r2SCAN meta-GGA predicts that Ru2InPb3 in Fmmm, orthorhombic has a mean density of states in a window of roughly ±0.4 eV centred on EF of 0.789 states/eV per atom.
r2SCAN meta-GGA predicts that SrMgAgZn in R3m, rhombohedral has a mean density of states in a window of roughly ±0.4 eV centred on EF of 0.523 states/eV per atom.
v2-sregTM predicts that sulfur-site bismuth (Bi(S)) (site 1 of 3) in WSn3S5Se3 in Cm, monoclinic (1 in 10) has a mean density of states in a window of roughly ±0.4 eV centred on EF of 0.238 states/eV per atom.
mBEEF predicts that Nb3B2 in P4/mbm, tetragonal has a mean density of states in a window of roughly ±0.4 eV centred on EF of 0.300 states/eV per atom.
DFT (PBEsol) gives Ti5TaC5 in P-1, triclinic a mean density of states in a window of roughly ±0.4 eV centred on EF of 0.357 states/eV per atom.
r²SCAN+D3(BJ)-ATM gives MgLa2InN in P4/mmm, tetragonal a mean density of states in a window of roughly ±0.4 eV centred on EF of 0.353 states/eV per atom.
r²SCAN+rVV10 predicts that Ta6AlGe in Pm-3 has a mean density of states in a window of roughly ±0.4 eV centred on EF of 1.004 states/eV per atom.
r2SCAN meta-GGA predicts that Cu5AlP in P4/mmm, tetragonal has a mean density of states in a window of roughly ±0.4 eV centred on EF of 0.291 states/eV per atom.
DFT (PBEsol) gives a neutral cobalt-site vacancy (V(Co)) (site 1 of 3) in Fe11Co5 in P4/mmm, tetragonal (32-atom cell) a mean density of states in a window of roughly ±0.4 eV centred on EF of 0.724 states/eV per atom, a spin polarization near the Fermi level of -6.41 %, a total magnetic moment per cell of 70.69 μ_B and a largest on-site spin moment of 2.700 μ_B.
optB88-vdW predicts that a neutral Ti vacancy (site 2 of 5) in HfTi7C2N2 in Pmm2 (36-atom cell) has a mean density of states in a window of roughly ±0.4 eV centred on EF of 0.697 states/eV per atom.
HSE06 hybrid DFT predicts that a neutral aluminum-on-silver antisite defect (Al(Ag)) in LaAg2Al3 in P6/mmm, hexagonal (36-atom cell) has a mean density of states in a window of roughly ±0.4 eV centred on EF of 0.277 states/eV per atom.
DFT (PBEsol) gives a neutral Al vacancy in LaZnAl in C2/m (24-atom cell) a mean density of states in a window of roughly ±0.4 eV centred on EF of 0.679 states/eV per atom.
HLE17 predicts that Ta2W3S5Se5 in Cm, monoclinic has a mean density of states in a window of roughly ±0.4 eV centred on EF of 0.267 states/eV per atom.
HSE06 hybrid DFT predicts that Sc3HfZr2Ir6 in Cmmm, orthorhombic has a mean density of states in a window of roughly ±0.4 eV centred on EF of 0.366 states/eV per atom and an excess enthalpy over a mechanical mixture of P4/mmm ScHfIr2 and P4/mmm ScZrIr2 of 1.123 meV/atom.
HSE06 hybrid DFT predicts that a neutral ruthenium-site vacancy (V(Ru)) in RuPtNi2Al4 in P4mm, tetragonal (32-atom cell) has a mean density of states in a window of roughly ±0.4 eV centred on EF of 0.307 states/eV per atom.
HSE06 hybrid DFT gives aluminum-site germanium (Ge(Al)) in Y4RhAl in F-43m, cubic (1 in 4) a mean density of states in a window of roughly ±0.4 eV centred on EF of 0.623 states/eV per atom.
HSE06 hybrid DFT gives Ca2YAu3 in Cmmm, orthorhombic a mean density of states in a window of roughly ±0.4 eV centred on EF of 0.515 states/eV per atom.
DFT (PBEsol) predicts that a neutral N vacancy (next to 3 Mg, 2 Ta and 1 Ti) in Mg4Ta3TiN8 in R-3m (32-atom cell) has a mean density of states in a window of roughly ±0.4 eV centred on EF of 0.278 states/eV per atom.
TASK predicts that a neutral scandium self-interstitial (Sc(i)) in ScTi2Al4 in I4/mmm, tetragonal (28-atom cell) has a mean density of states in a window of roughly ±0.4 eV centred on EF of 0.644 states/eV per atom.
HSE06 hybrid DFT gives a neutral silver-site vacancy (V(Ag)) (site 3 of 3) in Ag6Zn6Sn in C2/m, monoclinic (26-atom cell) a mean density of states in a window of roughly ±0.4 eV centred on EF of 0.233 states/eV per atom.
HSE06 hybrid DFT gives Hf2ZrTiN4 in P3m1, trigonal a mean density of states in a window of roughly ±0.4 eV centred on EF of 0.213 states/eV per atom.
r2SCAN meta-GGA predicts that Ru4BeSn7 in Cm (close pair) has a mean density of states in a window of roughly ±0.4 eV centred on EF of 0.547 states/eV per atom.
r2SCAN meta-GGA gives gallium-site germanium (Ge(Ga)) in Ti2Ni4CdGa in P4/mmm, tetragonal (1 in 4) a mean density of states in a window of roughly ±0.4 eV centred on EF of 0.974 states/eV per atom.
HSE06 hybrid DFT predicts that a neutral palladium-site vacancy (V(Pd)) (12-fold site) in La2Pd5Si2 in P4/mmm, tetragonal (36-atom cell) has a mean density of states in a window of roughly ±0.4 eV centred on EF of 0.367 states/eV per atom.
HSE03 predicts that Ba3Bi4O12 in Im-3 has a mean density of states in a window of roughly ±0.4 eV centred on EF of 0.067 states/eV per atom.
HSE06 hybrid DFT predicts that iridium-site gold (Au(Ir)) (14-fold site) in Zr3Ir4 in R-3, rhombohedral (1 in 16) has a mean density of states in a window of roughly ±0.4 eV centred on EF of 0.407 states/eV per atom.
r2SCAN meta-GGA gives a neutral silicon-site vacancy (V(Si)) (next to 1 Mo, 2 Ru and 6 Zr) in Zr3MoRu2Si3 in Cm, monoclinic (27-atom cell) a mean density of states in a window of roughly ±0.4 eV centred on EF of 0.508 states/eV per atom.
r2SCAN meta-GGA gives calcium-site lanthanum (La(Ca)) (14-fold site) in Ca4AuAg2In in R-3m, rhombohedral (1 in 16) a mean density of states in a window of roughly ±0.4 eV centred on EF of 0.542 states/eV per atom.
r2SCAN meta-GGA gives SrPdSn in P-62m, hexagonal a mean density of states in a window of roughly ±0.4 eV centred on EF of 0.438 states/eV per atom.
DFT (PBEsol) predicts that yttrium-site scandium (Sc(Y)) (15-fold site) in Y5As3 in P63/mcm, hexagonal (1 in 20) has a mean density of states in a window of roughly ±0.4 eV centred on EF of 0.714 states/eV per atom.
r2SCAN meta-GGA gives phosphorus-site arsenic (As(P)) (4-fold site) in Eu3Cu2Zn2P4 in P-3m1, trigonal (1 in 12) a mean density of states in a window of roughly ±0.4 eV centred on EF of 1.444 states/eV per atom, a spin polarization near the Fermi level of 97.66 %, a total magnetic moment per cell of 63 μ_B and a largest on-site spin moment of 6.861 μ_B.
optB88-vdW gives germanium-site arsenic (As(Ge)) (9-fold site) in LaNi6Ge4 in P-6m2, hexagonal (1 in 12) a mean density of states in a window of roughly ±0.4 eV centred on EF of 0.599 states/eV per atom.